First-principles data

According to ωB97X-D3(BJ), the gas-phase abstraction Rh(MeCp)(chd) + H → Rh(cyclo[C(CH2)CHCHCHCH])(chd) + H2 (chd: 1,3-cyclohexadiene) has a C-H distance (reacting bond in the first reactant) of 1.10 Å, a C-H Mayer bond order (reacting bond in the first reactant) of 0.96, a Hirshfeld charge on the Rh in the first reactant of 0.33 e and a Hirshfeld charge on the C at the reaction site in the first reactant of -0.11 e.
According to transition-state theory on rev-vdW-DF2//r2SCAN+rVV10, the reaction Ru(acac)2(CO)2 → Ru(acac)2(CO)* + CO* (Ru(acac)2(CO)2 = bis(acetylacetonato)dicarbonylruthenium) at a full inhibitor layer of aniline (bound by aniline → C6H6N* + ½ H2; 1.9 per nm²), less one molecule per cell, on clean (0001) facet of Ru (10 Pa gas pressure, 1.57 nm² cell) (remark: not checked against measurements; with estimated vibrations) has a Arrhenius activation energy of the reaction from the adsorbed state (250 °C) of 0.15 eV, a log10 of the rate constant of the reaction from the adsorbed state in s⁻¹ (250 °C) of 11.6, a log10 of the reverse rate constant in s⁻¹ (250 °C) of 6.3 and a log10 of the reaction probability per collision (250 °C) of 0.0.
At the r2SCAN-D4//ωB97X-D3(BJ) level, the gas-phase dissociation triaz → (CH3)2CHNN + NiPr (parent molecule: the neutral radical of the 1,3-diisopropyltriazenido ligand) (remark: not checked against measurements) shows a bond dissociation energy at 0 K of 1.83 eV.
According to r2SCAN+rVV10, the reaction Mo(MeCp)(CO)2(NO) → Mo(MeCp)(CO)(NO)* + CO (Mo(MeCp)(CO)2(NO) = dicarbonyl(methylcyclopentadienyl)(nitrosyl)molybdenum) on amorphous Si3N4 film surface with NH2 and NH site densities of 4.3 and 4.3 nm⁻², respectively (supercell area of 1.16 nm²) (remark: this method missed its lab check on barriers; its edge-sharing tetrahedra may be unusually reactive; one patch of a glass that a learned potential made; the slab has a lower form) has an activation barrier (from the adsorbed state) of 1.27 eV and a transition-state energy (relative to the separated reactants) of 0.40 eV.